Computed values

Fm-3m Al(111) on P21/m V2O5(001) by r2SCAN+rVV10 => minimum atom–atom distance between film and substrate 1.76 Å, interfacial dipole energy -3.13 eV
Im-3m Ta(110) on R3m Sb2TeSe2(0001), fit 2 by r2SCAN+rVV10 => minimum atom–atom distance between film and substrate 2.71 Å
P213 RhSi(110) on Fm-3m SrF2(110) by r2SCAN+rVV10 => minimum atom–atom distance between film and substrate 1.72 Å, interfacial dipole energy 2.24 eV
Cmcm ScSi(111) on F-43m LuNiSb(110) by r2SCAN+rVV10 => minimum atom–atom distance between film and substrate 2.24 Å, interfacial dipole energy 0.449 eV
Rh(100) on top of InP(110), coincidence cell 4 by r2SCAN+rVV10 => minimum atom–atom distance between film and substrate 2.24 Å, interfacial dipole energy 0.196 eV
TiN(100) on top of MoSe2(0001), coincidence cell 2 by r2SCAN+rVV10 => minimum atom–atom distance between film and substrate 2.89 Å, interfacial dipole energy -1.52 eV
WN(0001) on top of hexagonal MoS2(0001) by r2SCAN+rVV10 => minimum atom–atom distance between film and substrate 2.42 Å, interfacial dipole energy 0.589 eV
P63/mmc Ti3AlC2(0001) on R-3m Ba2NF(0001) by r2SCAN+rVV10 => minimum atom–atom distance between film and substrate 2.17 Å, interfacial dipole energy 2.71 eV